DFT results

Task: estimate the r²SCAN+rVV10+SOC result for a monoclinic Mo4W2TaTi2(001) slab in #12 (13.4 Å film) (remark: doubtful: it includes the strain energy of another functional's geometry).
Answer: surface energy 3.00 J m-2

Q: What does AM05 give for a beta-MoB(100) slab in #63 (9.4 Å film) (remark: doubtful: it includes the strain energy of another functional's geometry)?
A: The surface energy is 4.23 J m-2.

Task: estimate the GGA-PBEsol result for a monoclinic Pd5Se4(100) slab in #14 (12.9 Å film).
Answer: surface energy 1.03 J m-2

Task: estimate the r2SCAN meta-GGA result for the (001) surface of ErTiSi in P4/nmm (7.5 Å film) (remark: doubtful: the cell isn't fully relaxed).
Answer: surface energy 0.70 J m-2

Q: What does GGA-PBEsol give for a rhombohedral HfSc2Mg(10-10) slab in #166 (5.5 Å film)?
A: The surface energy is 1.37 J m-2.

Task: estimate the LDA (VWN) result for a tetragonal MnSi2(001) slab in #139 (11.0 Å film) (remark: doubtful: it includes the strain energy of another functional's geometry).
Answer: surface energy 2.35 J m-2

Task: estimate the HISS result for an orthorhombic Cd4S3Se(110) slab in #31 (10.9 Å film) (remark: doubtful: it includes the strain energy of another functional's geometry).
Answer: surface energy 0.39 J m-2

Q: What does GGA-PBEsol give for the (110) surface of Nb5C2 in C2/c (10.0 Å film)?
A: The surface energy is 3.00 J m-2.

Task: estimate the EAM (force field) result for a tetragonal AgTaZr(100) slab in #129 (5.1 Å film).
Answer: surface energy 1.74 J m-2

Q: What does HSE06 hybrid DFT give for an orthorhombic Au2BaGeTe4(010) slab in #23 (4.0 Å film)?
A: The surface energy is 0.13 J m-2.

Task: estimate the r2SCAN meta-GGA result for the (10-10) surface of KBaSb in P63/mmc (10.3 Å film).
Answer: surface energy 0.82 J m-2

Q: What does HISS give for a monoclinic Sn3AgNi3(010) slab in #8 (8.2 Å film) (remark: doubtful: it includes the strain energy of another functional's geometry)?
A: The surface energy is 1.10 J m-2.

Task: estimate the PET-MAD-S 1.6 (machine-learned potential) result for a tetragonal RuB(110) slab in #109 (7.0 Å film).
Answer: surface energy 3.13 J m-2

Task: estimate the r²SCAN+SOC result for a tetragonal ZrScTe(001) slab in #129 (7.9 Å film) (remark: doubtful: it includes the strain energy of another functional's geometry).
Answer: surface energy 1.09 J m-2

Task: estimate the PET-MAD-S 1.6 (machine-learned potential) result for a tetragonal TiCs2Br5I(100) slab in #107 (3.8 Å film).
Answer: surface energy 0.12 J m-2

Q: What does PET-OMat-S (machine-learned potential) give for a monoclinic Ga3BNAs3(010) slab in #8 (3.7 Å film)?
A: The surface energy is 0.14 J m-2.